Simulation summary

When Ba2TiZrO6 (P4/mmm) (at p = 3 GPa) is calculated with GGA-PBE, the calculated lowest direct band-gap energy E_dir is 2.060 eV.